Computed values

- fluorite calcium fluoride: PBE+D3 ΔE_f -4.0 eV/atom; vs experiment: formation enthalpy = -1220 kJ/mol (298 K)